{"compound": "amorphous In-Ga oxide (In:Ga = 1:5)", "system": "O atom (bonded to 1 In and 2 Ga; 3.45 Å from the defect) at an O vacancy holding one H (charge -1; as H on metal; the missing O was bonded to 1 In and 2 Ga; nearest metals Ga at 1.3 Å, Ga at 2.0 Å, In at 2.2 Å, Ga at 3.5 Å and Ga at 3.6 Å)", "method": "HSE06 on r²SCAN geometries", "remark": "such values missed their lab check; a learned potential made the glass; metals trap two of the electrons, and in HSE06 such forms are almost never as stable as charge +1", "¹⁷O quadrupole coupling constant (C_Q) [MHz]": 4.64}
{"compound": "amorphous Ga-Zn oxide (Ga:Zn = 1:5)", "system": "O atom (bonded to 1 Ga and 3 Zn; 3.66 Å from the defect) at interstitial H (charge -1; as a hydroxyl; nearest metals Zn at 2.5 Å, Zn at 2.5 Å, Zn at 2.6 Å, Zn at 2.6 Å and Zn at 2.9 Å)", "method": "HSE06 on r²SCAN geometries", "remark": "such values missed their lab check; a learned potential made the glass; it may ionize in a larger cell; metals trap two of the electrons, and in HSE06 such forms are almost never as stable as charge +1; includes a lasting rearrangement of the glass", "¹⁷O quadrupole coupling constant (C_Q) [MHz]": -2.61}